{"formula": "orthorhombic Ta2Nb2AsN3", "sg": "Pmm2", "case": "ε_biax = +0.8% in the (001) plane", "xc": "BEEF-vdW", "total energy per atom referenced to zero strain [meV atom⁻¹]": 2.521, "mean in-plane stress σ_∥ (positive = tensile) [GPa]": 4.170}
{"formula": "trigonal Mg3STe2", "sg": "P-3m1", "case": "ε_biax = +1% in the (10-10) plane", "xc": "LDA+SOC", "total energy per atom referenced to zero strain [meV atom⁻¹]": 1.585, "mean in-plane stress σ_∥ (positive = tensile) [GPa]": 1.126}